DFT (r2SCAN) run on intermetallic Ti3Rh in Pm-3n finished: magnetization M = 0.11 μB per atom